First-principles data

## EuPd3, (111) film, about 7 Å thick, with Y for the outermost Eu
r²SCAN results
DOS within ~0.2 eV of E_F: 0.535 states/eV per atom
spin polarisation near the Fermi level: 35.13 %
largest on-site spin moment: 6.477 Bohr magnetons

## orthorhombic Fe3AuO [Cmcm, No. 63], B incorporated on the O sublattice (B_O), 1 in 6
HSE results
remark: doubtful: the cell isn't fully relaxed
energy of substitution: 3.3 eV

## CrWCN [P3m1], (11-20) surface, 5.6 Å film
SCAN+rVV10 results
remark: doubtful: it includes the strain energy of another functional's geometry
surface energy: 3.4 J m-2

## trigonal CuZnOS [P3m1, No. 156], (11-20)-oriented surface, 6.6 Å film
LDA results
workfunction: 6.0 eV